a Si dangling bond (backed by two Ge and one O) near the interface of HfO2/SiO2 on Si0.75Ge0.25(001) strained to Si, 0.4 Å into the Si0.75Ge0.25 from interface 4, the lower (001) face of Si0.75Ge0.25 against SiO2, total charge 0, reaction: Si• + HCl → Si-Cl + H
functional: DFT-HSE06
remark: one path at one site in one model; not checked against measurements
reaction energy from separated reactants to separated products: 0.20 eV

unpassivated In0.5Ga0.5As(110) surface, etch step (*As)(*Br)GaBr2 → the surface without it + GaBr3(g) (GaBr3 leaving; once the site has reacted with 3 Br2), 1.46 nm² surface cell
functional: HSE06-D3(BJ)//r2SCAN+rVV10
remark: not checked against measurements; no saddle was found; the alloy is an ordered stand-in
activation barrier: 1.43 eV
overall barrier (largest rise from any state to a later one, desorption included): 1.43 eV

tungsten disilicide in I4/mmm, #139, Ir_i center
functional: DFT-r2SCAN
Bader charge of Ir: -3.28 e
magnetic moment of Ir: 0 μB
relaxation volume: 28.0 Å³
shortest Ir-Si distance: 2.17 Å
shortest Ir-W distance: 2.67 Å

Al(CH3)3 adsorbed on Al/Sc-terminated Al3Sc(111) precovered with 4.3 N(CH3)2 per nm², 1.16 nm² cell
functional: rev-vdW-DF2
remark: this method missed its lab check on clean surfaces; the surface itself rearranges; it binds differently on the clean surface
change in adsorption energy from the clean surface (positive if weaker): 0.20 eV

B4 zinc oxide, (Mg_Zn–V_O) defect complex, total magnetic moment 0 μB for q = +2 and 1 μB for q = +1
functional: DD-r2SCAN
remark: one charge is never the lowest (negative U); the pair isn't bound at some charges
mass-weighted displacement ΔQ between the charge states (+2/+1): 5.83 amu^½ Å
largest displacement of an atom between the charge states (+2/+1): 0.39 Å

cubic zinc selenide, As_Se center, minimum-energy configuration at every charge state
functional: DD-r2SCAN
remark: not checked against measurements
isotropic principal value of the elastic dipole (positive if it expands the crystal) (charge -1, Fermi level at the valence band top): 0.1 eV

(2×2) reconstruction of clean InAs(111)B, reaction Ga(CH3)3(g) → Ga(CH3)2* + CH3* (dissociative adsorption) at two atoms of one trimer (bare As and bare As), 1.92 nm² surface cell
functional: transition-state theory on HSE06-D3(BJ)//r2SCAN+rVV10
remark: r2SCAN+rVV10 missed its lab check on barriers
log10 of the rate of crossing the barrier in s⁻¹ (from the gas at 1 Torr, per free site, 400 °C): -6.3
log10 of the rate of crossing the barrier in s⁻¹ (from the gas at 1 Torr, per free site, 550 °C): -5.1
log10 of the rate of crossing the barrier in s⁻¹ (from the gas at 1 Torr, per free site, 700 °C): -4.2
log10 of the rate constant of crossing the barrier in s⁻¹ (from the adsorbed state, 400 °C): 0.2
log10 of the rate constant of crossing the barrier in s⁻¹ (from the adsorbed state, 550 °C): 2.4
log10 of the rate constant of crossing the barrier in s⁻¹ (from the adsorbed state, 700 °C): 3.9

fluorine-terminated silicon (100) in the 2×1 reconstruction (one F at each end of every dimer), one impact of a neutral 75 eV Ar atom, impact along the surface normal, aimed at 0.1 Å from the centre of the broadest gap between the top-lying atoms, b = 1.89 Å relative to Si 1.2 Å below the top and b = 0.15 Å relative to Si 2.5 Å below the top, slab at 0 K, depths from the host's highest atom, sign negative above it
functional: r2SCAN molecular dynamics
remark: one trajectory, not a mean
gain in potential energy (at 0.7 fs): -0.03 eV
gain in potential energy (at 4.1 fs): 0.01 eV
gain in potential energy (at 7.5 fs): 0.10 eV
gain in potential energy (at 10.9 fs): 0.23 eV
gain in potential energy (at 14.4 fs): 0.75 eV
gain in potential energy (at 17.8 fs): 2.97 eV